Simulation summary

formula  symmetry  functional  net magnetization [Bohr magnetons per atom]
Cs2LiCoCl6  Pnnm  r2SCAN+rVV10  0.00
Lu2ZrSbO4  P4/mmm  r2SCAN  0.00
CdMn3O4  P-43m  r2SCAN+U  0.00
Hf2BSe MAX phase  -  PBE  0.00